First-principles data

At the HSE06 on r²SCAN geometries level, an O atom (bonded to 1 In, 1 Ga and 1 Zn; 2.67 Å from the defect) at interstitial H (charge -1; as H on metal; nearest metals Zn at 1.7 Å, In at 1.9 Å, Ga at 2.9 Å, In at 3.1 Å and Ga at 3.5 Å) in InGaZnO<sub>4</sub> quenched into the amorphous state at 270 K ps⁻¹ (remark: such values missed their lab check; a learned potential made the glass; usually not the lowest form at this charge; includes a lasting rearrangement of the glass; the sign means little, as η is near 1) shows a quadrupole coupling C_Q of ¹⁷O of 4.93 MHz.